| crystal | space group | case | theory | electron affinity χ [eV] |
|---|---|---|---|---|
| (100) tetragonal Cs2SnCl4Br2 surface | I4/mmm | 11.3-Å-thick slab | DFT-PBEsol | 4.72 |